Calculated properties

Ba6PtSb2 [P31m], substitutional lead on the antimony site (Pb_Sb), 1 in 6 by r²SCAN+SOC → density of states N(E) averaged over approximately EF ± 0.4 eV 0.828 states/eV per atom
Pd7SnP2Te2 [I4/mmm], substitutional chlorine on the tellurium site (Cl_Te), 1 in 4 by GGA-PBEsol (remark: doubtful: the average over energy may be far from the value at the Fermi level itself, and can even change the other way) → density of states N(E) averaged over approximately EF ± 0.4 eV 0.380 states/eV per atom
BaNi2Al9 [P6/mmm], substitutional silver on the nickel site (Ag_Ni), 1 in 4 by GGA-PBEsol → density of states N(E) averaged over approximately EF ± 0.4 eV 0.372 states/eV per atom
TiPtAl [P6_3/mmc], neutral aluminum-on-titanium antisite (Al_Ti), 36-atom cell by HSEsol → density of states N(E) averaged over approximately EF ± 0.4 eV 0.474 states/eV per atom
HfNi6Si4 [P-6m2], neutral hydrogen at an interstitial site (H_i), 33-atom cell by SG4 → density of states N(E) averaged over approximately EF ± 0.4 eV 0.453 states/eV per atom
TaVSi [Pnma], Al substituting for Si, 1 in 8 by GGA-PBEsol → density of states N(E) averaged over approximately EF ± 0.4 eV 0.427 states/eV per atom
BaNb6ZnO9 [Cm], close pair by HSE12s → density of states N(E) averaged over approximately EF ± 0.4 eV 0.155 states/eV per atom
Ta16V2N9 [Cm], far pair by BEEF-vdW → density of states N(E) averaged over approximately EF ± 0.4 eV 0.422 states/eV per atom